Simulation summary

formula  symmetry  system  functional  remark  density [g/cm³]  volume change from the perfect crystal with as many sites (uncertain by 0.5 points or more) [%]
AlIr  Pm-3m  randomly distributed Al_Ir substitutional defects, concentration 24% on the iridium sublattice, 11.8 per 100 sites overall  DFT-PBEsol  a cell changed shape, which a film might not allow  10.7  4.3